Simulation summary

r2SCAN meta-GGA predicts that YFe4Ga [F-43m] has a μ_Y of -0.30 μB, a μ_Fe of 2.71 μB and a μ_Ga of -0.12 μB.
r2SCAN meta-GGA gives orthorhombic SnTi [Pnma] (remark: metallic, and in good metals electrons carry most of the heat) a K/G of 2.54, a vl of 4.77 km s⁻¹, a vt of 2.42 km s⁻¹, a Debye-averaged speed of sound of 2.72 km s⁻¹, a Debye temperature (ΘD) of 297 K and a minimum phonon thermal conductivity of 0.72 W m-1 K-1.
r2SCAN meta-GGA predicts that orthorhombic AlZrHf2N [Cmcm] has a spectral reflectance R(λ) at 450 nm of 46 %, a spectral reflectance R(λ) at 550 nm of 48 %, a spectral reflectance R(λ) at 633 nm of 48 % and a spectral reflectance R(λ) at 650 nm of 48 %.
r²SCAN+U predicts that triclinic Li2MnVP4O14 [P1] has an effective density of states at the valence band edge at 300 K of 3.2e+20 cm^-3, an energy offset ΔE to the next same-spin valence band of 0.16 eV and a magnitude of the VBM offset between spin channels of 1.66 eV.